Calculated properties

potassium hafnium oxide (K2HfO3) [P63/mcm, #193] was studied in r²SCAN, where its density ρ equals 5.58 g cm⁻³, its energy relative to the most stable decomposition products equals -25 meV/atom and its E_coh equals 5.49 eV atom⁻¹. Within r²SCAN, Hf2Co17 [R-3m] is found to have a density ρ of 9.94 g cm⁻³, an energy relative to the most stable decomposition products of 39 meV/atom, an E_coh of 4.97 eV atom⁻¹ and a density of states at the Fermi level of 0.70 per eV per atom. β-iron(II) molybdate was studied in r²SCAN+U+rVV10, where its density ρ equals 4.39 g cm⁻³ and its energy relative to the most stable decomposition products equals 40 meV/atom. Experimentally, it has a density of 4.368 g/cm³ (β (MnMoO4 type, monoclinic), X-ray density). Within r²SCAN, AgSnF6 [P-1] is found to have a density ρ of 4.87 g cm⁻³, an energy relative to the most stable decomposition products of -33 meV/atom and an E_coh of 3.56 eV atom⁻¹. LuRuGe [P-62m] was studied in r²SCAN, where its density ρ equals 11.09 g cm⁻³, its energy relative to the most stable decomposition products equals -52 meV/atom, its E_coh equals 5.61 eV atom⁻¹ and its density of states at the Fermi level equals 0.27 per eV per atom. Within r²SCAN+rVV10, mercury cadmium telluride (Hg4CdTe5) [P3m1, #156] is found to have a density ρ of 7.42 g cm⁻³, an energy relative to the most stable decomposition products of 8 meV/atom and an E_coh of 1.91 eV atom⁻¹. Ni2P2O7 [C2/m] was studied in r²SCAN+U, where its density ρ equals 4.18 g cm⁻³ and its energy relative to the most stable decomposition products equals 10 meV/atom. Measurements on it find a density of 4.1698 g/cm³ (β, single crystal, 853 K, X-ray density, high-temperature Weissenberg X-ray). Within r²SCAN+rVV10, barium tin chloride (BaSn2Cl6) [C2/m, #12] is found to have a density ρ of 3.63 g cm⁻³, an energy relative to the most stable decomposition products of 49 meV/atom and an E_coh of 3.67 eV atom⁻¹. Within r²SCAN, lithium strontium orthosilicate [P3121, #152] is found to have a density ρ of 3.56 g cm⁻³, an energy relative to the most stable decomposition products of -20 meV/atom and an E_coh of 5.52 eV atom⁻¹. Within r²SCAN, intermetallic Y3Ni2Cu9 [Immm, #71] is found to have a density ρ of 7.48 g cm⁻³, an energy relative to the most stable decomposition products of 44 meV/atom, an E_coh of 4.24 eV atom⁻¹ and a density of states at the Fermi level of 0.46 per eV per atom. Ti2GeSi [P21/m] was studied in r²SCAN, where its density ρ equals 5.32 g cm⁻³, its energy relative to the most stable decomposition products equals 15 meV/atom, its E_coh equals 5.19 eV atom⁻¹ and its density of states at the Fermi level equals 0.24 per eV per atom. Within r²SCAN, cesium tantalum chloride (Cs2TaCl6) [Fm-3m, #225] is found to have a density ρ of 3.87 g cm⁻³, an energy relative to the most stable decomposition products of -35 meV/atom and an E_coh of 3.88 eV atom⁻¹. potassium sodium gallium arsenide (K2NaGaAs2) [Ibam, #72] was studied in r²SCAN, where its density ρ equals 3.25 g cm⁻³, its energy relative to the most stable decomposition products equals -47 meV/atom and its E_coh equals 2.54 eV atom⁻¹. Experimentally, it has a density of 3.25 g/cm³ (X-ray density). AgAl3As2Te2 [P-4m2] was studied in r²SCAN, where its density ρ equals 4.64 g cm⁻³, its energy relative to the most stable decomposition products equals 34 meV/atom and its E_coh equals 3.49 eV atom⁻¹. lanthanum nickel germanide (La3Ni2Ge2) [Immm, #71] was studied in r²SCAN, where its density ρ equals 6.81 g cm⁻³, its energy relative to the most stable decomposition products equals 38 meV/atom, its E_coh equals 4.81 eV atom⁻¹ and its density of states at the Fermi level equals 0.81 per eV per atom. barium lanthanum fluoride (BaLaF5) [C2/c, #15] was studied in r²SCAN+rVV10, where its density ρ equals 5.43 g cm⁻³, its energy relative to the most stable decomposition products equals 35 meV/atom and its E_coh equals 5.95 eV atom⁻¹. Within r²SCAN, strontium yttrium aluminum oxide (Sr6Y2Al4O15) [P2/c, #13] is found to have a density ρ of 4.51 g cm⁻³, an energy relative to the most stable decomposition products of -10 meV/atom and an E_coh of 6.16 eV atom⁻¹. Within r²SCAN, NaCa2Cl5 [Cmcm] is found to have a density ρ of 1.92 g cm⁻³, an energy relative to the most stable decomposition products of 31 meV/atom and an E_coh of 4.02 eV atom⁻¹. spinel Y2MgS4 was studied in r²SCAN+rVV10, where its density ρ equals 3.20 g cm⁻³, its energy relative to the most stable decomposition products equals 26 meV/atom and its E_coh equals 5.45 eV atom⁻¹. In the lab, Y2MgS4 (α, Yb3S4 type, Pnma) shows a density of 3.64 g/cm³ (low-temperature modification, X-ray). cobalt chromate [Cmcm, #63] was studied in r²SCAN+U, where its density ρ equals 4.07 g cm⁻³ and its energy relative to the most stable decomposition products equals -36 meV/atom. As measured, CoCrO4 (phase not stated) has a density of 4 g/cm³ (298 K). vanadium platinum carbide (V2PtC) [P63/mmc, #194] was studied in r²SCAN, where its density ρ equals 10.96 g cm⁻³, its energy relative to the most stable decomposition products equals 21 meV/atom, its E_coh equals 6.30 eV atom⁻¹ and its density of states at the Fermi level equals 0.56 per eV per atom. scandium iridium oxide (ScIrO4) [P21/c, #14] was studied in r²SCAN, where its density ρ equals 7.46 g cm⁻³, its energy relative to the most stable decomposition products equals 29 meV/atom and its E_coh equals 5.81 eV atom⁻¹. Within r²SCAN, hafnium titanium nitride (Hf2TiN2) [C2/m, #12] is found to have a density ρ of 11.04 g cm⁻³, an energy relative to the most stable decomposition products of 28 meV/atom, an E_coh of 7.01 eV atom⁻¹ and a density of states at the Fermi level of 0.37 per eV per atom. intermetallic Hf2NiAl8 [P4/mmm, #123] was studied in r²SCAN, where its density ρ equals 5.88 g cm⁻³, its energy relative to the most stable decomposition products equals 26 meV/atom, its E_coh equals 4.63 eV atom⁻¹ and its density of states at the Fermi level equals 0.37 per eV per atom. sodium barium cobalt hydride (NaBaCoH6) [F-43m, #216] was studied in r²SCAN, where its density ρ equals 3.45 g cm⁻³, its energy relative to the most stable decomposition products equals -25 meV/atom and its E_coh equals 2.88 eV atom⁻¹. BaMn2O3 [Immm] was studied in r²SCAN, where its density ρ equals 5.79 g cm⁻³ and its energy relative to the most stable decomposition products equals 15 meV/atom. Within r²SCAN, wurtzite beryllium oxide is found to have a density ρ of 3.03 g cm⁻³, an energy relative to the most stable decomposition products of -2964 meV/atom and an E_coh of 6.30 eV atom⁻¹. In experiments on it, the density is 3.02 g/cm³ (wurtzite, ceramic, 298 K) and the cohesive energy is 1175 kJ/mol (atomization energy of the solid, per formula unit). barium niobium oxide (Ba5Nb4O15) [P-3m1, #164] was studied in r²SCAN, where its density ρ equals 6.24 g cm⁻³, its energy relative to the most stable decomposition products equals -42 meV/atom and its E_coh equals 6.48 eV atom⁻¹. hafnium vanadium oxide (HfV2O6) [P42/mnm, #136] was studied in r²SCAN+U, where its density ρ equals 6.49 g cm⁻³ and its energy relative to the most stable decomposition products equals 51 meV/atom. Within r²SCAN, potassium lanthanum telluride (KLaTe2) [R-3m, #166] is found to have a density ρ of 4.58 g cm⁻³, an energy relative to the most stable decomposition products of -110 meV/atom and an E_coh of 4.10 eV atom⁻¹. Within r²SCAN, BeCdSi2P4 [I-42m, #121] is found to have a density ρ of 3.34 g cm⁻³, an energy relative to the most stable decomposition products of 77 meV/atom and an E_coh of 3.76 eV atom⁻¹. Within r²SCAN, Ba2OTe [P4/nmm] is found to have a density ρ of 5.37 g cm⁻³, an energy relative to the most stable decomposition products of -46 meV/atom and an E_coh of 4.78 eV atom⁻¹.